First-principles data

PET-OMAD-S (machine-learned potential) predicts that a (10-10)-oriented surface of AuCuSn2 intermetallic (P-3m1, #164) (film 7.3 angstroms in thickness) has an E_surf of 0.7 J m-2.

DFT-PBE predicts that a (100)-oriented surface of ZrNa4CO6 (C2, #5) (film 9.3 angstroms in thickness) has an E_surf of 0.5 J m-2.

DFT (LDA) predicts that a (11-20)-oriented surface of In5NAs4 (R3m, #160) (film 8.5 angstroms in thickness) (remark: doubtful: it includes the strain energy of another functional's geometry) has an E_surf of 0.5 J m-2.

SevenNet-0 (machine-learned potential) predicts that a (001)-oriented surface of high-temperature BaGeO3 (film 6.4 angstroms in thickness) has an E_surf of 0.4 J m-2.